MgAgZn2 [I-4m2], neutral Zn-on-Ag antisite, 32-atom cell, from the pure elements by HSE06 hybrid DFT (remark: doubtful: it includes the strain energy of another functional's geometry) → formation energy 0.34 eV
trigonal Hf3Ni4Si2 [P31m, no. 157], neutral missing Ni atom (v(Ni)) (9-fold site), 27-atom cell, chemical potentials of the pure elements by GAM → formation energy 0.97 eV
tetragonal CoNi2CuAl4 [P4mm, no. 99], neutral missing Ni atom (v(Ni)) (site 2 of 2), 32-atom cell, chemical potentials of the pure elements by DFT (PBEsol) → formation energy 1.22 eV
tetragonal Ru6IrAg [P4/mmm, no. 123], neutral O interstitial defect (O(i)), 32-atom cell, chemical potentials of the pure elements by DFT (PBEsol) → formation energy -0.02 eV
MgCu2Zn10 [P-1], neutral Zn vacancy (14-fold site), 26-atom cell, from the pure elements by SevenNet-l3i5 (machine-learned potential) → formation energy 0.56 eV
tetragonal Y4SiSe3 [I4/mmm, no. 139], neutral antisite Si on the Se sublattice (Si(Se)) (site 2 of 2), 32-atom cell, chemical potentials of the pure elements by PET-OMat-S (machine-learned potential) → formation energy 1.76 eV
monoclinic NiNb2S6 [C2/m, no. 12], neutral missing Nb atom (v(Nb)), 27-atom cell, chemical potentials of the pure elements by vdW-DF-cx (remark: doubtful: it includes the strain energy of another functional's geometry) → formation energy 6.58 eV
tetragonal AuAgIn [I4mm, no. 107], neutral antisite Ag on the Au sublattice (Ag(Au)), 27-atom cell, chemical potentials of the pure elements by r2SCAN meta-GGA → formation energy 0.32 eV
tetragonal CrPd4Au4 [I4/mmm, no. 139], neutral antisite Cr on the Pd sublattice (Cr(Pd)), 27-atom cell, chemical potentials of the pure elements by MACE-MPA-0 (machine-learned potential) (remark: not the ground state) → formation energy 0.48 eV
YSc2ZrSb2 [I4mm], neutral Y vacancy, 30-atom cell, from the pure elements by HSE06 hybrid DFT (remark: doubtful: it includes the strain energy of another functional's geometry) → formation energy 3.27 eV
hexagonal HfIr3B4 [P6_3/m, no. 176], neutral antisite B on the Ir sublattice (B(Ir)), 32-atom cell, chemical potentials of the pure elements by HSE06 hybrid DFT (remark: doubtful: it includes the strain energy of another functional's geometry) → formation energy 3.19 eV
monoclinic CdInGaO4 [Cm, no. 8], neutral missing In atom (v(In)) (6-fold site), 28-atom cell, chemical potentials of the pure elements by SCAN (remark: doubtful: it includes the strain energy of another functional's geometry) → formation energy 8.19 eV
BaSbAsO6 [P312], neutral O vacancy, 27-atom cell, from the pure elements by DFT (PBEsol) → formation energy 3.20 eV
monoclinic YGaAl2N4 [Pm, no. 6], neutral missing N atom (v(N)) (next to 1 Al, 2 Ga and 1 Y), 32-atom cell, chemical potentials of the pure elements by HSE06 hybrid DFT → formation energy 3.05 eV
rhombohedral MgSc2Pd4Sn [R-3m, no. 166], neutral missing Sn atom (v(Sn)), 32-atom cell, chemical potentials of the pure elements by PET-OMat-S (machine-learned potential) → formation energy 2.44 eV
tetragonal Ir3NiSi2 [P-4m2, no. 115], neutral antisite Ir on the Si sublattice (Ir(Si)), 24-atom cell, chemical potentials of the pure elements by r²SCAN+rVV10 → formation energy 3.70 eV
monoclinic Si4C3Ge [Pm, no. 6], neutral antisite C on the Si sublattice (C(Si)) (next to 3 C and 1 Ge), 32-atom cell, chemical potentials of the pure elements by PET-MAD-S 1.6 (machine-learned potential) → formation energy 3.03 eV
RhSn4 [C2/m], neutral Rh-on-Sn antisite, 30-atom cell, Rh-rich by HSE06 hybrid DFT (remark: doubtful: it includes the strain energy of another functional's geometry) → formation energy -0.45 eV
orthorhombic BeZnTe2 [Pmc2_1, no. 26], neutral missing Te atom (v(Te)) (site 1 of 2), 32-atom cell, chemical potentials of the pure elements by SCAN+rVV10 (remark: doubtful: it includes the strain energy of another functional's geometry) → formation energy 3.62 eV
orthorhombic Au13Cu3 [Amm2, no. 38], neutral missing Au atom (v(Au)) (site 5 of 7), 32-atom cell, Au-rich growth conditions by r²SCAN+SOC (remark: doubtful: it includes the strain energy of another functional's geometry) → formation energy 0.76 eV
hexagonal NbCuSe2 [P6_3mc, no. 186], neutral missing Nb atom (v(Nb)), 32-atom cell, chemical potentials of the pure elements by r2SCAN meta-GGA → formation energy 3.16 eV
cubic Y2ZnAl [Fm-3m, no. 225], neutral missing Y atom (v(Y)), 32-atom cell, chemical potentials of the pure elements by r2SCAN meta-GGA → formation energy 2.51 eV
Be12Pd [I4/mmm], neutral H interstitial, 52-atom cell, Be-rich by r²SCAN+SOC → formation energy 1.24 eV
rhombohedral Sn2In3AuS8 [R3m, no. 160], neutral missing Sn atom (v(Sn)) (4-fold site), 28-atom cell, chemical potentials of the pure elements by r2SCAN meta-GGA → formation energy 0.54 eV
tetragonal TaCoAl2 [P4/mmm, no. 123], neutral missing Co atom (v(Co)), 32-atom cell, chemical potentials of the pure elements by rev-vdW-DF2 (remark: doubtful: it includes the strain energy of another functional's geometry) → formation energy 1.01 eV
trigonal WVS2Se2 [P3m1, no. 156], neutral missing S atom (Va(S)) (site 3 of 4), 36-atom cell, chemical potentials of the pure elements by MACE-MPA-0 (machine-learned potential) (remark: doubtful: it includes the strain energy of another functional's geometry) → formation energy 1.32 eV
monoclinic LaAu7Zn5 [C2, no. 5], neutral O interstitial defect (O(i)), 26-atom cell, chemical potentials of the pure elements by r2SCAN meta-GGA (remark: doubtful) → formation energy -2.09 eV
monoclinic Pt5NiGeSi2 [C2, no. 5], neutral antisite Si on the Ge sublattice (Si(Ge)), 36-atom cell, chemical potentials of the pure elements by DFT-LDA (remark: doubtful: it includes the strain energy of another functional's geometry) → formation energy -0.78 eV
trigonal Mg3RhAl3Si2 [P31m, no. 157], neutral antisite Si on the Mg sublattice (Si(Mg)), 54-atom cell, chemical potentials of the pure elements by TM (remark: doubtful: it includes the strain energy of another functional's geometry) → formation energy 0.85 eV
Mg2Zn3Se4Te [R3m], neutral Te-on-Se antisite (site 4 of 4), 40-atom cell, from the pure elements by vdW-DF-cx (remark: doubtful: it includes the strain energy of another functional's geometry) → formation energy 1.21 eV
tetragonal La4Cu2O [I4/mmm, no. 139], neutral missing La atom (v(La)) (next to 1 Cu and 1 O), 35-atom cell, chemical potentials of the pure elements by BEEF-vdW (remark: doubtful: it includes the strain energy of another functional's geometry) → formation energy 1.63 eV
triclinic ordered In0.125Ga0.875P0.25As0.75 [P1, no. 1], neutral missing As atom (v(As)) (site 1 of 6), 32-atom cell, chemical potentials of the pure elements by r²SCAN+SOC (remark: doubtful: it includes the strain energy of another functional's geometry) → formation energy 2.93 eV